ScIn2GaN4 [R-3m] by SevenNet-l3i5+D3(BJ) (machine-learned potential) => V/N 11.6 Å3/atom
InAl2N3 [P3m1], Si substituting for Al (site 2 of 4), 1 in 12 by r2SCAN => ΔE$_{sub}$ 1.92 eV